DFT results

HSE06 gives Si on the In site in InZnCa in No. 62 (1 in 8) (remark: doubtful: it includes the strain energy of another functional's geometry) a substitution energy E$_{sub}$ of 0.28 eV.
BEEF-vdW gives Cd on the Pt site (10-fold site) in Pt$_2$Ge in No. 157 (1 in 18) a mean density of states in a window of roughly ±0.4 eV centred on E$_F$ of 0.212 states/eV per atom.
r²SCAN-L gives Ni$_6$MgAs$_2$P$_2$ in No. 38 (remark: doubtful: it includes the strain energy of another functional's geometry) a mixing enthalpy with respect to P$\bar{6}$m2 MgNi$_6$As$_4$ and P$\bar{6}$m2 MgNi$_6$P$_4$ of -5.463 meV atom⁻¹.
DD-r²SCANH gives Nb substituting for Ge (6-fold site) in titanite-type CaGe2O5 in C2/c (1 in 8) a calculated maximum bandgap in the neighbourhood of the Fermi energy of 3.252 eV, a calculated energy of the lowest unoccupied state relative to the highest occupied state of 3.060 eV, a total spin moment per cell of 1 Bohr magnetons and a highest spin moment of any atom of 0.548 Bohr magnetons.
HSE06+D3(BJ) gives Zr3SOSe3Te in Cm, no. 8 (remark: doubtful: it includes the strain energy of another functional's geometry) a ΔE$_f$ of -1.75 eV per atom.
r2SCAN gives Ga$_5$Ge in No. 65 a cell volume per atom of 18.2 Å³/atom.
SCAN+rVV10 predicts that Al$_4$GaAs$_4$Sb in No. 119 has a conduction-band effective mass of 0.14 mₑ.
optB88-vdW gives the (11-20) surface of Sc3HfSn2C2 in P3m1 (8.3 Å film) a work function φ of 3.15 eV.
PBEsol+DMFT gives Cu on the Ga site in zinc-blende gallium nitride in No. 216 (1 in 16) a highest long-lived on-site d-electron moment in the paramagnetic (PM) phase of 0.591 Bohr magnetons and an instantaneous d-shell moment (maximum over sites) of 0.944 Bohr magnetons.
SevenNet-l3i5 (machine-learned potential) gives Mo on the Mn site in Ir$_7$Mn in No. 139 (1 in 4) a substitution energy E$_{sub}$ of -0.39 eV.
HSE06 gives MoW$_2$Nb in No. 71 a mean density of states in a window of roughly ±0.2 eV centred on E$_F$ of 0.336 states/eV per atom and an average Fermi velocity of 8.838 10⁵ m/s.
r²SCAN+rVV10 predicts that the CuTiGeSi (100) surface in No. 129 (7.2 Å film) has a calculated bandgap energy of 0.00 eV.